According to HSE06 hybrid DFT, MgTi₂Pt₂ (Immm) (on the lattice of MgSc2Pt2) has a net magnetic moment μ of 0.47 μB/atom.

According to WC, Ca₅MgS₆ (C2/m) has a computed direct band gap of 3.007 eV.

At the r2SCAN meta-GGA level, Hg₄S₂SeTe (C2/m) shows a D(E) averaged from about 0.2 eV below to about 0.2 eV above E_F of 0.415 states/eV per atom.

According to HSE06 hybrid DFT, Hf₃C₂N (P3̄m1) has an elastic constant C33 of 520.8 GPa, an elastic constant C44 of 205.9 GPa, a Poisson's ratio (Hill) of 0.187, a polycrystalline longitudinal elastic wave velocity v_l of 6.388 km s⁻¹, a polycrystalline transverse sound velocity of 3.963 km s⁻¹ and a θ_D^el of 564.8 K.

At the r2SCAN+D3(BJ) level, InSb3SSe5 (Cm) shows an average distance between Se and its 3 nearest neighbours of 2.778 Å.

At the HISS level, LiSi₂P₃ (Imm2) shows a computed direct band gap of 1.006 eV.

At the PET-OMAD-S (machine-learned potential) level, Cd₄ZnSe₅ (I4̄m2) shows an average volume per atom of 26.9 Å^3/atom.

According to DFT (PBEsol), BaCoAsO₆ (P312) has a heat of formation of -1.59 eV atom⁻¹.

At the rVV10 level, Ga₄Ge₄Te₃S (Pm) shows a compression modulus of 32 GPa.

At the r2SCAN meta-GGA level, RbLiZnSe2 (I-4m2) shows an ε_∞ (isotropic average) of 4.611, a mean long-wavelength refractive index of 2.147 and a Δn (n_e − n_o) of -0.176.

At the DD-PBE0 level, InGa₂P₂Sb (Imm2) (-0.75% uniaxial strain along [010]) shows a computed band gap E_g of 0.55 eV.

According to r2SCAN meta-GGA, MgYPdRh (F4̄3m) (on the lattice of MgYPdAg) has an electron-phonon resistivity at 300 K of 17.2 μΩ-cm.

At the DFT (PBEsol) level, Mg3O2Se (Cc) shows a static ε_r of 9.1.

According to r2SCAN meta-GGA, CSi₇ (Cm) has a crystallographic density D_x of 2.498 g/cm3, an average nearest-neighbor distance of 2.135 Å, an a of 12.15 Å, a cell length b of 3.644 Å, a unit-cell edge length c of 6.363 Å and a β (conventional cell) of 100.1 degrees.

At the DFT-LDA level, aluminium monoselenide (AlSe) (Fm3̄m) shows a heat of formation of -0.48 eV atom⁻¹.

At the HSE06 hybrid DFT level, PdPt₂Pb₂ (R3̄m) shows a D(E) averaged from about 0.2 eV below to about 0.2 eV above E_F of 0.344 states/eV per atom, a G_VRH of 13.99 GPa, a polycrystalline Young's modulus (Hill) of 40.22 GPa, an elastic constant C11 of 121.5 GPa, an elastic constant C12 of 110.2 GPa and an elastic constant C13 of 94.59 GPa.